formula; space group; system; functional; result
tetragonal strontium trisulfide; P-42₁m; -; r2SCAN, Reuss's bound at 300 K; bulk modulus in the Reuss approximation at T = 300 K from the r2SCAN meta-GGA 38 GPa
Y2NiGa3; P3m1; -; r2SCAN, from the optical spectrum; Drude plasma frequency 3.03 eV
hexagonal AgAu; P-6m2; -; r2SCAN; cell volume per atom 17 Å³ per atom
tetragonal ScNiAsH; P4/nmm; -; r2SCAN; magnetic moment 0.0 μB/atom
rhombohedral TlICl₂; R-3m; -; r2SCAN+rVV10; "ρ_calc 5.51 g/cm³; formation energy with respect to competing phases 53 meV/atom; cohesive energy (E_coh) 2.34 eV per atom"
monoclinic CsTaB₂O₆; Cm; -; HSE06; "computed minimum direct energy gap 5.46 eV; ρ_calc 4.88 g/cm³"
trigonal ThZnP₂; P3m1; -; HSE06; magnetic moment 0.0 μB/atom
LiMoBeB3; Pmm2; -; r2SCAN; magnetic moment 0.0 μB/atom
monoclinic BaCl₂·2H₂O; P2₁/c; -; HSE06; computed Eg 6.8 eV
cubic IrInSn; F-43m; -; isotropic Eliashberg theory in PBEsol; isotropic Eliashberg Tc 1.2 K
monoclinic La₄Ac₂B₂N₇; C2/m; -; PBEsol; "majority-minus-minority spin polarisation of the current 0.0 %; plasma frequency anisotropy ωp,max/ωp,mid 2.0"
monoclinic K₃H₅P₄O₁₄; C2/c; -; HSE06; computed minimum direct energy gap 7.39 eV
orthorhombic Sr₃CaSn₁₆; Imm2; -; PBEsol, Reuss's bound at 300 K; PBEsol Reuss bulk modulus KR at 300 K 42.3 GPa
WTe; P63/m; -; r2SCAN+rVV10; "total solar absorptance of a smooth, flat surface 63 %; −ε′/ε″ (633 nm) 0.00; optical reflectance for 633 nm light 38 %"
trigonal RbNa₂Au₃Bi₂; P-3m1; -; HSE06; computed minimum direct energy gap 0.35 eV
tetragonal Lu₂MgPd₃; P4/mmm; wavelength: 633, thickness: 10; PBEsol; "minimum plasma energy over polarizations 5.60 eV; optical reflectance for 633 nm light 63 %; −ε′/ε″ (633 nm) 0.84; color coordinate L* 78; red–green coordinate a* 3; b* component in CIE L*a*b* color space 14"